DFT results

With BLYP+D3(BJ), we obtain for orthorhombic Mg5HgO6 in No. 38 a heat of formation of -2.60 eV per atom.
With PET-OMAD-S (machine-learned potential), we obtain for Ti6ZnTe2 in P-62m an atomic volume of 17.4 Å3/atom.
Calculations on cubic ordered Zn0.75Cd0.25O in No. 221 with PBEsol yield an atomic volume of 10.7 Å3/atom.
Calculations on tetragonal Co3GaAl2 in No. 123 with r2SCAN-L yield a heat of formation of -0.48 eV per atom.
Calculations on tetragonal TiTa2Al4 in No. 139 with HSE06 yield a heat of formation of -0.28 eV per atom.
Calculations on hexagonal TiSeTe in No. 186 with rVV10 yield a density of states within about 0.2 eV of the Fermi energy of 0.471 states/eV per atom.
Calculations on rhombohedral In6TeS12 in No. 148 with PET-OMat-S (machine-learned potential) (remark: doubtful: it relaxed to a cell whose proportions differ from the given one's by over 8%) yield a heat of formation of -0.28 eV per atom.
Calculations on hexagonal Ta2V3N5 in No. 187 with HSE06 yield a heat of formation of -1.24 eV per atom.